Calculated properties

Task: estimate the DFT-LDA result for MgHgSeTe (Pmm2, no. 25).
Answer: minimum optical phonon frequency ω_min at the Γ point (imaginary modes negative) 24.87 cm⁻¹

Task: estimate the PET-OMat-S (machine-learned potential) result for AgO (P42/mmc).
Answer: minimum optical phonon frequency ω_min at the Γ point (imaginary modes negative) 106.7 cm⁻¹

Task: estimate the GGA-PBEsol result for In2PAs (P-4m2, no. 115) (+2.25% shear strain between [001] and [100]).
Answer: minimum optical phonon frequency ω_min at the Γ point (imaginary modes negative) 57.39 cm⁻¹

Q: What does GGA-PBEsol give for In2TeS (Fmmm, no. 69)?
A: The minimum optical phonon frequency ω_min at the Γ point (imaginary modes negative) is -41.42 cm⁻¹.

Q: What does PET-OMat-S (machine-learned potential) give for Ag2PdO2 (Immm, no. 71) (at 2 GPa)?
A: The minimum optical phonon frequency ω_min at the Γ point (imaginary modes negative) is 35.92 cm⁻¹.

Q: What does MACE-MPA-0 (machine-learned potential) give for CuNi4GaSe8 (F-43m, no. 216)?
A: The minimum optical phonon frequency ω_min at the Γ point (imaginary modes negative) is 77.18 cm⁻¹.

Q: What does PET-OMat-S (machine-learned potential) give for WC-type MoC (at 3 GPa)?
A: The minimum optical phonon frequency ω_min at the Γ point (imaginary modes negative) is 557.6 cm⁻¹.

Task: estimate the DFT-LDA result for a nanosheet of InTe.
Answer: minimum optical phonon frequency ω_min at the Γ point (imaginary modes negative) 32.20 cm⁻¹